Calculated properties

K5ZnO2Te in P4/mmm by r2SCAN+rVV10 => bandgap calculated with spin–orbit coupling (SOC) 0.00 eV
Ba2AgAu4Si3 in P-4m2 by r2SCAN => bandgap calculated with spin–orbit coupling (SOC) 0.00 eV
La4Sb3As in Cmmm by HSE06 => bandgap calculated with spin–orbit coupling (SOC) 0.00 eV
LaPdPt2Ga2 in P-3m1 by r2SCAN => bandgap calculated with spin–orbit coupling (SOC) 0.00 eV
F10 Li1 Pu4 in P-1 by r2SCAN+U => bandgap calculated with spin–orbit coupling (SOC) 0.00 eV
Au3 Ga2 Mg3 in C2/m by r2SCAN => bandgap calculated with spin–orbit coupling (SOC) 0.00 eV
Co2 Sc1 Sn1 in P63/mmc by r2SCAN => bandgap calculated with spin–orbit coupling (SOC) 0.00 eV
Ir1 Pt5 Rh6 in Immm by r2SCAN => bandgap calculated with spin–orbit coupling (SOC) 0.00 eV
Ge1 Sb1 Sr2 Te5 in Cmc21 by r2SCAN+rVV10 => bandgap calculated with spin–orbit coupling (SOC) 0.00 eV
As1 Au1 Ba1 Sn2 in Cmcm by r2SCAN+rVV10 => bandgap calculated with spin–orbit coupling (SOC) 0.00 eV
Ir1 N1 Pd1 Sr2 in P4/mmm by HSE06 => bandgap calculated with spin–orbit coupling (SOC) 0.00 eV
La6 N1 Pt1 Rh2 in R3 by r2SCAN => bandgap calculated with spin–orbit coupling (SOC) 0.00 eV